DFT results

PBE gives the (010) surface plane of NbWMo2 (Cmm2) (4.5 Å film) a work function of 4.47 eV.

SevenNet-0+D3(BJ) (machine-learned potential) gives Sc4InN5 (Immm) a volume of 11.4 Å³/atom.

PBE predicts that a sheet of As2Se3 has an electron affinity of 4.36 eV.

rVV10 gives a neutral vacant Sn site (site 3 of 3) in CdSn5O6 (Pmm2) (24-atom cell, from the pure elements) a defect formation energy of 2.88 eV.

MACE-MPA-0 (machine-learned potential) predicts that Pd2Pt2Al3Ge (P1) has a transverse speed of sound in a polycrystal of 2.254 km/s and an elastic Debye temperature of 306.8 K.

LDA predicts that a 2D slab of HfSnS2Se2 (P2/m) (1 layer) has a work function of 6.31 eV.

PBE gives N on the C site in Si2CO6 (C2) (1 in 4) (remark: doubtful) a net spin moment of the cell of 1 μB.

PBE predicts that CaGa2 (P63/mmc) has a volume of 21.6 Å³/atom.